First-principles data

At the r2SCAN (on a learned potential's structures, which DFT didn't relax again where its forces were small, with any size correction from that potential's own relaxations) level, Y3V4O12 in P21 (ion: Cu, by: interstitial, directions: 1) shows a migration barrier for interstitial Cu along the easiest path of 4.39 eV. At the HSE06 level, Sr4Cu2MgTe2Se2F4 in No. 115 shows a computed least direct gap of 2.11 eV, a density of 5.11 g/cm³ and an energy above competing phases of 58 meV/atom. At the the study of a defect (r2SCAN, against HSE06's band edges) level, interstitial K in Ga3Al5O12 in Cm shows a defect's formation energy in mid-gap, under the growth that favours it of 7.08 eV. According to r2SCAN+U+rVV10, CuGa3O5 in P-6m2 has a formation energy of -1.86 eV/atom. According to r2SCAN, CsCl-type YRh has a magnetic moment of 0.00 μB/atom. According to r2SCAN, HfNi6Pd4ZnAl8 in No. 82 has a magnetic moment of 0.00 μB/atom. At the r2SCAN level, the (010) face of ScNb3C4 in No. 65 shows a surface energy of 1.58 J/m2. At the r2SCAN+rVV10 level, the (10-17) face of SiB6CP6 in No. 160 (remark: may be polar) shows a surface energy of 2.80 J/m2.